Within PET-OMat-S (machine-learned potential), Mg₃BN₃ (P4/mmm) (-1.2% uniaxial strain along [110]) is found to have an energy relative to the unstrained structure of 0.641 meV atom⁻¹ and a uniaxial stress σ (positive in tension) of -1.561 GPa.
Within r²SCAN, ZrRuFeSn (F4̄3m) (+2.4% uniaxial strain along [110]) is found to have an energy relative to the unstrained structure of 7.660 meV atom⁻¹ and a uniaxial stress σ (positive in tension) of 6.377 GPa.
YInGe₂O₇ (C2) (+2% biaxial strain in the (001) plane, other dimensions held) was studied in GGA-PBEsol, where its energy relative to the unstrained structure equals 9.662 meV atom⁻¹ and its average in-plane stress (tensile positive) equals 5.564 GPa.
MgO (Fm3̄m) (+1.5% uniaxial strain along [111]) was studied in rSCAN, where its energy relative to the unstrained structure equals 2.264 meV atom⁻¹ and its uniaxial stress σ (positive in tension) equals 5.329 GPa.
Within GGA-PBEsol, ordered BeMgSe₁.₅Te₀.₅ (R3m) (+2% uniaxial strain along [1-100], other dimensions held) is found to have an energy relative to the unstrained structure of 2.250 meV atom⁻¹ and a uniaxial stress σ (positive in tension) of 1.554 GPa.
scheelite LuNbO₄ (+1% biaxial strain in the (001) plane, other dimensions held) was studied in PET-MAD-S 1.6 (machine-learned potential), where its energy relative to the unstrained structure equals 2.764 meV atom⁻¹ and its average in-plane stress (tensile positive) equals 3.645 GPa.
In₂O₃ (C2/m) (-1.5% uniaxial strain along [100]) was studied in GGA-PBEsol, where its energy relative to the unstrained structure equals 0.878 meV atom⁻¹ and its uniaxial stress σ (positive in tension) equals -1.568 GPa.
HfMoSi₂C₄ (P3m1) (+2% biaxial strain in the (0001) plane, other dimensions held) was studied in r²SCAN+SOC, where its energy relative to the unstrained structure equals 13.89 meV atom⁻¹ and its average in-plane stress (tensile positive) equals 8.621 GPa.